Calculated properties

Formula  Symmetry  Functional  Result
Hf2NiB2  #65  r2SCAN  absolute value of the spin moment μS at the Ni site (SOC included) 0.37 μB
Hf2ZrIrN  #63  r2SCAN  N 2p orbital occupancy per atom 4.1; barycentre of the filled part of the N 2p band referenced to the Fermi energy -5.03 eV